Computed values

According to DFT (r2SCAN), orthorhombic Pd2Au2In3 (Cmmm, no. 65) has an interband ε_2 at 3 eV of 9.4 and an interband ε_2 at 5 eV of 6.0.
At the DFT (r2SCAN) level, monoclinic La8Au2Ga (C2/m, no. 12) shows an interband ε_2 at 3 eV of 9.1 and an interband ε_2 at 5 eV of 4.7.
At the DFT (r2SCAN) level, cubic CaZrAl4 (F-43m, no. 216) shows an interband ε_2 at 3 eV of 19 and an interband ε_2 at 5 eV of 9.3.
According to DFT (r2SCAN), hexagonal ScZrAu2Ga2 (P-6m2, no. 187) has an interband ε_2 at 0.5 eV of 29, an interband ε_2 at 0.75 eV of 31, an interband ε_2 at 1 eV of 26, an interband ε_2 at 1.25 eV of 15, an interband ε_2 at 1.5 eV of 18 and an interband ε_2 at 2 eV of 24.
At the DFT (r2SCAN) level, tetragonal Sr2Pd3InGa4 (P-4m2, no. 115) shows an interband ε_2 at 0.5 eV of 80, an interband ε_2 at 0.75 eV of 40, an interband ε_2 at 1 eV of 37, an interband ε_2 at 1.25 eV of 23, an interband ε_2 at 1.5 eV of 19 and an interband ε_2 at 2 eV of 10.
According to DFT (r2SCAN), orthorhombic Sr3Cu4 (Cmcm, no. 63) has an interband ε_2 at 3 eV of 5.3 and an interband ε_2 at 5 eV of 3.0.
According to DFT (r2SCAN), tetragonal Ru2RhPt (P4mm, no. 99) has an interband ε_2 at 3 eV of 20 and an interband ε_2 at 5 eV of 4.6.
At the DFT (r2SCAN) level, anti-ThCr2Si2-type Dy2BiO2 shows an interband ε_2 at 3 eV of 1.4 and an interband ε_2 at 5 eV of 9.0.